Calculated properties

Calculations on Zn substituting for Ti (site 2 of 2) in Ti4C3 in R-3m (1 in 16) with optB88-vdW (remark: doubtful: it includes the strain energy of another functional's geometry) yield a substitution energy of 1.97 eV.
With DFT (LDA), we obtain for the InAlAsSb (11-20) surface in P3m1, trigonal (10.8 Å film) an ionization energy of 5.05 eV.
With DFT-PBEsol, we obtain for a slab model of the (100) surface of FeCo2Ni2 (about 11 Å thick (on the ordered crystal's own axes), with Mn for the outermost Co) a work function of 4.35 eV.
With PBE+D3(BJ), we obtain for a neutral N vacancy defect (v_N) (site 2 of 2) in Hf2N2ClBr in R3m, rhombohedral (24-atom cell) a mean outward shift of the defect site's first shell of neighbours of 0.011 Å and a largest shift of a host atom of 0.089 Å.
Calculations on the (110) surface of Ti2ZrCN2 in I4/mmm (4.4 Å film) with PET-OMAD-S (machine-learned potential) yield a surface energy of 1.40 J/m².
Calculations on the wurtzite aluminum nitride (11-20) surface (7.8 Å film) with DFT-PBEsol yield a calculated smallest direct gap of 2.684 eV. In experiments on bulk AlN (wurtzite, P63mc), the band gap is 6.2 eV (298 K).
With PET-MAD-S 1.6+D3(BJ) (machine-learned potential), we obtain for a sheet of SbBr3 in C2/m (4 layers) a cleavage energy of 0.20 J/m².
With DFT-PBEsol, we obtain for the (11-20) surface of PtSeTe in P3m1 (11.8 Å film) a mean distance to the nearest neighbour of 2.515 Å, a distance between the film's outermost nuclei of 9.832 Å and a shortest distance between two atoms of 2.413 Å.